Simulation summary

When vacancy-assisted cadmium migration in iridium monosilicide (space group Pnma) (substitutional on the Si site, paired with a Si vacancy, b < a < c setting, chemical potentials limited by the elemental phases or spontaneous vacancy formation, competing compounds neglected) is calculated with optB86b-vdW on r2SCAN geometries (remark: the same calculation in r2SCAN missed its lab check; an upper bound; diffusion in real samples may be far faster), the activation energy of diffusion with equilibrium vacancies (Ir-rich) is 3.12 eV and the activation energy of diffusion with equilibrium vacancies (Si-rich) is 4.41 eV.
When H interstitial in amorphous In-Zn-O (In:Zn = 2:1) (168-atom model no. 6) is calculated with r2SCAN + transition-state theory (remark: a learned potential made the glass; the activation energy is too high, to judge by measurements; corrected for the glass's own relaxation), the log10 of the defect's diffusivity in cm²/s (charge +1, at 100 °C) is -14.5, the log10 of the defect's diffusivity in cm²/s (charge +1, at 200 °C) is -11.8, the log10 of the defect's diffusivity in cm²/s (charge +1, at 300 °C) is -10.0 and the log10 of the defect's diffusivity in cm²/s (charge +1, at 400 °C) is -8.8.
When the aqueous equilibrium [Zn(H2O)6]²⁺ + C6H15NO3 ⇌ [Zn(C6H15NO3)(H2O)2]²⁺ + 4 H2O (ligand, in any protonation state: triethanolamine) is calculated with ωB97M-V/C-PCM//B3LYP-D4 with no outer waters (remark: the same calculation in ωB97M-V/SMD missed its lab check), the log10 of the binding constant at 25 °C is 9.0.
We ran r2SCAN on cuprous iodide (space group F4̄3m) (under [100] uniaxial tensile stress) (remark: past the first instability in r2SCAN) and found that its strain energy (at 30% tensile strain) is 214.4 meV/atom, its strain energy (at 32.5% tensile strain) is 250.5 meV/atom, its strain energy (at 35% tensile strain) is 288.8 meV/atom, its strain energy (at 37.5% tensile strain) is 329.1 meV/atom, its strain energy (at 40% tensile strain) is 371.1 meV/atom and its strain energy (at 42.5% tensile strain) is 414.9 meV/atom.